First-principles data

| formula | case | functional | remark | standard deviation over sites of the vertical charge transition level above the VBM, charge +2 to +3 [eV] |
|---|---|---|---|---|
| glassy O63.64Zr18.18Al18.18 | Co at an interstitial site (Co(i)) | HSE06 hybrid DFT | this method missed its lab check; a learned potential made the glass; often inside a band | 0.34 |